{"formula": "TlScTe2 (thallium scandium telluride)", "sg": "No. 164", "case": "(0001)-oriented surface", "xc": "r2SCAN+rVV10", "ionization potential [eV]": 3.8}
{"formula": "ilmenite O3SnTi (0001) surface", "xc": "vdW-DF-cx", "ionization potential [eV]": 4.8}
{"formula": "Cl2F4NaSb (110) surface", "sg": "No. 2", "xc": "r2SCAN+rVV10", "ionization potential [eV]": 8.4}
{"formula": "BaGa2SiTe6 (100) surface", "sg": "No. 97", "xc": "r2SCAN+rVV10", "ionization potential [eV]": 5.3}
{"formula": "PbSnTe2", "sg": "R-3m", "case": "(10-14) surface", "xc": "r2SCAN+rVV10", "ionization potential [eV]": 4.4}
{"formula": "KNbO3 (potassium niobium oxide)", "sg": "No. 38", "case": "(100)-oriented surface", "xc": "r2SCAN+rVV10", "ionization potential [eV]": 4.9}
{"formula": "BaNH", "sg": "Pnma", "case": "(110) surface", "xc": "r2SCAN+rVV10", "ionization potential [eV]": 2.6}
{"formula": "Br2CaO2Pb2 (001) surface", "sg": "No. 12", "xc": "rev-vdW-DF2", "ionization potential [eV]": 6.2}
{"formula": "BCsN2Rb2 (101) surface", "sg": "No. 136", "xc": "r2SCAN+rVV10", "ionization potential [eV]": 1.1}
{"formula": "matlockite-type BiIO (001) surface", "xc": "r2SCAN+D4", "ionization potential [eV]": 6.6}
{"formula": "antifluorite Be2C (111) surface", "xc": "r2SCAN+rVV10", "ionization potential [eV]": 3.5}
{"formula": "Ca3CrHN3 (10-10) surface", "sg": "No. 176", "case": "spin-restricted", "xc": "r2SCAN+rVV10", "ionization potential [eV]": 4.3}
{"formula": "TlBiCl6", "sg": "C2/m", "case": "(010) surface", "xc": "vdW-DF3-opt2", "ionization potential [eV]": 7.8}
{"formula": "HKSSi (001) surface", "sg": "No. 62", "xc": "r2SCAN+rVV10", "ionization potential [eV]": 3.8}
{"formula": "Sr2Bi2S5 (strontium bismuth sulfide)", "sg": "No. 164", "case": "(0001)-oriented surface", "xc": "r2SCAN+rVV10", "ionization potential [eV]": 6.9}
{"formula": "BeRh2O4", "sg": "Fd-3m", "case": "(211) surface", "xc": "r2SCAN", "ionization potential [eV]": 5.8}
{"formula": "CuFN (10-11) surface", "sg": "No. 166", "xc": "r2SCAN+D4", "ionization potential [eV]": 5.0}
{"formula": "CaI2 (calcium iodide)", "sg": "No. 166", "case": "(0001)-oriented surface", "xc": "r2SCAN+rVV10", "ionization potential [eV]": 7.0}
{"formula": "Y2HgSe4 (yttrium mercury selenide)", "sg": "No. 13", "case": "(010)-oriented surface", "xc": "r2SCAN+rVV10", "ionization potential [eV]": 6.2}
{"formula": "HfSSe (001) surface", "sg": "No. 11", "xc": "r2SCAN+rVV10", "ionization potential [eV]": 6.2}
{"formula": "YAlF6 (yttrium aluminum fluoride)", "sg": "No. 148", "case": "(01-12)-oriented surface", "xc": "r2SCAN+rVV10", "ionization potential [eV]": 9.9}
{"formula": "H2N2Th (100) surface", "sg": "No. 14", "xc": "r2SCAN+rVV10", "ionization potential [eV]": 3.8}
{"formula": "Cs2PdBr4 (cesium palladium bromide)", "sg": "No. 139", "case": "(101)-oriented surface", "xc": "r2SCAN+rVV10", "ionization potential [eV]": 5.6}
{"formula": "LaSeBr", "sg": "R-3m", "case": "(0001) surface", "xc": "r2SCAN+rVV10", "ionization potential [eV]": 6.2}
{"formula": "AsF6Li (01-12) surface", "sg": "No. 148", "xc": "r2SCAN+rVV10", "ionization potential [eV]": 10.7}
{"formula": "UMoO6", "sg": "P21/m", "case": "(001) surface", "xc": "r2SCAN+rVV10", "ionization potential [eV]": 9.2}
{"formula": "PON", "sg": "I212121", "case": "(100) surface", "xc": "r2SCAN", "ionization potential [eV]": 8.7}
{"formula": "Rb2BaTe2 (rubidium barium telluride)", "sg": "No. 164", "case": "(0001)-oriented surface", "xc": "r2SCAN+rVV10", "ionization potential [eV]": 2.6}
{"formula": "CsBe2AlS4 (cesium beryllium aluminum sulfide)", "sg": "No. 46", "case": "(100)-oriented surface", "xc": "r2SCAN+rVV10", "ionization potential [eV]": 3.7}
{"formula": "Ba3BiAlO3 (barium bismuth aluminum oxide)", "sg": "No. 11", "case": "(001)-oriented surface", "xc": "r2SCAN+rVV10", "ionization potential [eV]": 3.4}
{"formula": "alpha-AgGaO2 (01-12) surface", "xc": "r2SCAN", "ionization potential [eV]": 5.5}
{"formula": "AlTaO4 (aluminum tantalum oxide)", "sg": "No. 109", "case": "(100)-oriented surface", "xc": "r2SCAN", "ionization potential [eV]": 8.0}